Calculated properties

With r²SCAN on HSE06 geometries, we obtain for a substitutional Ni impurity at the B site (NiB) in boron nitride (F-43m, #216) (charge 0, spin 3/2, about Td symmetry, nucleus: B with 4 N at 1.56 to 1.57 Å, 4.44 Å from the atom with the most spin, mean of 12 alike) a quadrupole coupling eQVzz/h of ¹¹B of -0.08 MHz and a net spin on the atom (in its Voronoi cell) of -0.001 electrons.